DFT results

Within HISS, C on Si's site with added H near the interface of nitrided SiO2 on 4H-SiC(11-20) (Δz = 2.3 Å into 4H-SiC from interface 1) (remark: one site in one model; the passivant doesn't stay bonded at the defect; not checked against measurements) is found to have a passivation reaction energy (negative if exothermic) exchanging atoms with H2 molecules (Fermi level at mid-gap of 4H-SiC) of -0.28 eV.